r²SCAN+rVV10 run on Fr2CuCrS4 in Fddd, no. 70 finished: partial DOS of Cu 3d states at E_F per eV and Cu atom = 0.21, partial DOS of Cr 3d states at E_F per eV and Cr atom = 1.70, partial DOS of S 3p states at E_F per eV and S atom = 0.45
r2SCAN run on Ba2MgIn4Al3 in P-4m2, no. 115 finished: partial DOS of Ba 5d states at E_F per eV and Ba atom = 0.26, partial DOS of In 5s states at E_F per eV and In atom = 0.052, partial DOS of In 5p states at E_F per eV and In atom = 0.28, partial DOS of Al 3p states at E_F per eV and Al atom = 0.14
r2SCAN run on Pd2ZnIn in Fm-3m, no. 225 finished: partial DOS of Pd 4d states at E_F per eV and Pd atom = 0.23, partial DOS of Zn 3d states at E_F per eV and Zn atom = 0.007, partial DOS of In 5s states at E_F per eV and In atom = 0.074, partial DOS of In 5p states at E_F per eV and In atom = 0.49
r2SCAN run on BaAuAl2Si in I4mm, no. 107 finished: partial DOS of Ba 5d states at E_F per eV and Ba atom = 0.40, partial DOS of Au 5d states at E_F per eV and Au atom = 0.068, partial DOS of Al 3p states at E_F per eV and Al atom = 0.30, partial DOS of Si 3p states at E_F per eV and Si atom = 0.18